PBE+U predicts that Rb4CuFeF8 (I4/mcm) has a largest spin moment on one atom of 3.790 μB.
Experimentally, unstrained InAs (zinc blende, F-43m) has a band gap of 0.36 eV. B3PW91 gives zincblende indium monoarsenide (F-43m) (biaxially strained by -1.2% in the (111) plane) a calculated smallest direct gap of 0.259 eV.
PET-OMAD-S (machine-learned potential) predicts that Hf3Ta2Nb2N7 (R3m) has an elastic constant C44 of 206.7 GPa, a Poisson's ratio (Hill average) of 0.283, a longitudinal speed of sound in a polycrystal of 5.986 km/s, a transverse speed of sound in a polycrystal of 3.293 km/s and an elastic Debye temperature of 493.7 K.
DFT-LDA gives KSc3VP4 (P-43m) (biaxially strained by +1.2% in the (001) plane) a density of 2.475 g/cm³, a mean distance to the nearest neighbour of 2.466 Å, a shortest distance from Sc to its first shell of neighbours of 2.566 Å, a longest distance from Sc to its first shell of neighbours of 2.570 Å and a strain normal to the (001) plane of -1.544 %.